Computed values

O vacancy near the interface of monoclinic HfO2(001) on amorphous SiO2, layer: amorphous SiO2, distance from interface 2: 1.9 Å, bonded atoms: 2 Si by HISS (remark: one site in one model; a metastable level in HSE06; the same calculation in HSE06 missed its lab check) => ε(+1/0) − E_VBM (monoclinic HfO2) 1.59 eV